DFT results

HSE06 gives IrK2O4 (001) (C2/m, #12) (11.6 Å thick) (remark: doubtful) a calculated VBM–CBM gap of 1.28 eV. r²SCAN gives Zn2SeO3 (Pn-3m, #224) a calculated VBM–CBM gap of 0.00 eV. HISS gives ZnAg2Pt6 (Fmmm, #69) a calculated VBM–CBM gap of 0.00 eV. HISS gives AlGaInP3 (010) (Cc, #9) (11.9 Å thick) a calculated VBM–CBM gap of 2.27 eV. HISS gives the (11-20) surface of MgB (R-3m) (6.2 Å film) a calculated VBM–CBM gap of 0.00 eV. HSE12s predicts that WV2O6 (P42/mnm) (remark: doubtful) has a calculated VBM–CBM gap of 2.23 eV. rev-vdW-DF2 gives Al3IrCa3Si2 (10-10) (P-62m, #189) (17.8 Å thick) a calculated VBM–CBM gap of 0.00 eV. HSE06 gives Pd2Pt4V (110) (C2/m, #12) (7.0 Å thick) a calculated VBM–CBM gap of 0.00 eV. r²SCAN predicts that a (001) slab of BiAu (about 12 Å thick, with silver in place of the outermost gold) has a calculated VBM–CBM gap of 0.00 eV. HSE06 predicts that Cd2OSe (Cmc21, #36) (remark: doubtful) has a calculated VBM–CBM gap of 0.34 eV. HISS predicts that strontium tellurate (Pbcn, #60) has a calculated VBM–CBM gap of 5.40 eV. HSE06 gives Al4CoRu3 (100) (I4/mmm, #139) (6.2 Å thick) a calculated VBM–CBM gap of 0.00 eV.